gas-phase ion-pair formation e⁻ + BH2(OEt) → BH(OEt)⁺ + H⁻ + e⁻ by PBE0-D3(BJ)//ωB97X-D3(BJ) (remark: not checked against measurements) → minimum energy thermochemically required for the reaction at 0 K 9.95 eV
the gas-phase dissociative electron attachment e⁻ + SbF5 → SbF4 + F⁻ by ωB97M-V//ωB97X-D3(BJ) (remark: not checked against measurements; unsure, as CCSD(T) disagrees) → minimum energy thermochemically required for the reaction at 0 K 0.80 eV
the gas-phase ion-pair formation e⁻ + Pt(PMe3) → Pt⁻ + PMe3⁺ + e⁻ by PBE0-D3(BJ)//ωB97X-D3(BJ) (remark: not checked against measurements; includes a large, rough spin-orbit shift) → minimum energy thermochemically required for the reaction at 0 K 8.88 eV
gas-phase DEA reaction e⁻ + BS → B⁻ + S by r2SCAN-D4//ωB97X-D3(BJ) (remark: not checked against measurements) → minimum energy thermochemically required for the reaction at 0 K 5.54 eV
gas-phase dissociative ionization e⁻ + SbH2(NEtMe) → SbH2 + NEtMe⁺ (rearranged) + 2 e⁻ by B2GP-PLYP-D3(BJ)//ωB97X-D3(BJ) (remark: not checked against measurements) → minimum energy thermochemically required for the reaction at 0 K 7.20 eV
gas-phase ion-pair formation e⁻ + GeCl(OMe) → GeCl⁺ + OCH3⁻ + e⁻ by r2SCAN-D4//ωB97X-D3(BJ) (remark: not checked against measurements) → minimum energy thermochemically required for the reaction at 0 K 9.86 eV
gas-phase dissociative electron attachment e⁻ + AcOtBu → (CH3)3COC(O)CH2 + H⁻, parent molecule: tert-butyl acetate by r2SCAN-D4//ωB97X-D3(BJ) (remark: not checked against measurements) → minimum energy thermochemically required for the reaction at 0 K 3.28 eV
gas-phase dissociative ionization e⁻ + tmeda → (CH3)2NCH2CH2⁺ (rearranged) + NMe2 + 2 e⁻, parent molecule: tetramethylethylenediamine by CCSD(T)//ωB97X-D3(BJ) → minimum energy thermochemically required for the reaction at 0 K 8.00 eV
the gas-phase ion-pair formation e⁻ + InEt2 → InEt⁺ + C2H5⁻ + e⁻ by CCSD(T)//ωB97X-D3(BJ) (remark: not checked against measurements) → minimum energy thermochemically required for the reaction at 0 K 8.11 eV
I⁺ fragment ion production via e⁻ + GeF3I → GeF3 + I⁺ + 2e⁻ in the gas phase by PBE0-D3(BJ)//ωB97X-D3(BJ) (remark: not checked against measurements) → minimum energy thermochemically required for the reaction at 0 K 13.09 eV
gas-phase dissociative electron attachment e⁻ + MoEtCl → MoCl⁻ + C2H5 by r2SCAN-D4//ωB97X-D3(BJ) (remark: not checked against measurements; a ground state's spin is unsure) → minimum energy thermochemically required for the reaction at 0 K 1.20 eV
the gas-phase dissociative electron attachment e⁻ + AlF(NH2)2 → Al(NH2)2 + F⁻ by B2GP-PLYP-D3(BJ)//ωB97X-D3(BJ) (remark: not checked against measurements) → minimum energy thermochemically required for the reaction at 0 K 3.49 eV
BH2(CO)⁺ + H + 2e⁻ channel in electron ionization of gaseous BH3(CO) by r2SCAN-D4//ωB97X-D3(BJ) (remark: not checked against measurements) → minimum energy thermochemically required for the reaction at 0 K 12.14 eV
gas-phase dipolar dissociation e⁻ + Co(CO)2(NO)(NH3) → Co(CO)2(NO)⁻ + NH3⁺ + e⁻ by PBE0-D3(BJ)//ωB97X-D3(BJ) (remark: not checked against measurements) → minimum energy thermochemically required for the reaction at 0 K 9.22 eV
LuBr2⁺ + Br + 2e⁻ channel in electron ionization of gaseous LuBr3 by r2SCAN-D4//ωB97X-D3(BJ) (remark: not checked against measurements) → minimum energy thermochemically required for the reaction at 0 K 11.50 eV
gas-phase dissociative ionization e⁻ + GaMe(NMe3) → Ga(NMe3)⁺ + CH3 + 2 e⁻ by B2GP-PLYP-D3(BJ)//ωB97X-D3(BJ) (remark: not checked against measurements) → minimum energy thermochemically required for the reaction at 0 K 7.23 eV
gas-phase dissociative electron attachment e⁻ + La(iPr-fmd) → La + iPr-fmd⁻, iPr-fmd: N,N'-diisopropylformamidinato by ωB97M-V//ωB97X-D3(BJ) (remark: not checked against measurements; a ground state's spin is unsure; an atom's spin-orbit lowering may be too small) → minimum energy thermochemically required for the reaction at 0 K 2.54 eV
the gas-phase dissociative electron attachment e⁻ + Ru(C6H6)(cod) → Ru(cod)⁻ + C6H6, cod: 1,5-cyclooctadiene by B2GP-PLYP-D3(BJ)//ωB97X-D3(BJ) (remark: not checked against measurements) → minimum energy thermochemically required for the reaction at 0 K 2.73 eV
the gas-phase dissociative ionization e⁻ + Os(OH)3 → Os(OH)2⁺ + OH + 2 e⁻ by r2SCAN-D4//ωB97X-D3(BJ) (remark: not checked against measurements; includes a large, rough spin-orbit shift; a ground state's spin is unsure) → minimum energy thermochemically required for the reaction at 0 K 11.62 eV
gas-phase dissociative electron attachment e⁻ + MgH(NEtMe) → MgH + NEtMe⁻ by CCSD(T)//ωB97X-D3(BJ) (remark: not checked against measurements) → minimum energy thermochemically required for the reaction at 0 K 2.46 eV
gas-phase dissociative ionization e⁻ + GaMe(OSiMe3) → GaMe⁺ + OSiMe3 + 2 e⁻ by r2SCAN-D4//ωB97X-D3(BJ) (remark: not checked against measurements) → minimum energy thermochemically required for the reaction at 0 K 10.88 eV
gas-phase dissociative ionization e⁻ + GaH2(SMe) → GaH2 + SMe⁺ + 2 e⁻ by PBE0-D3(BJ)//ωB97X-D3(BJ) (remark: not checked against measurements) → minimum energy thermochemically required for the reaction at 0 K 12.60 eV
gas-phase DEA channel SbCl2(NCO) + e⁻ → SbCl2 + NCO⁻ by ωB97M-V//ωB97X-D3(BJ) (remark: not checked against measurements) → minimum energy thermochemically required for the reaction at 0 K -0.17 eV
electron ionization of gaseous ClF with loss of a neutral fluorine atom to leave Cl⁺ + 2e⁻ by B2GP-PLYP-D3(BJ)//ωB97X-D3(BJ) (remark: not checked against measurements) → minimum energy thermochemically required for the reaction at 0 K 15.31 eV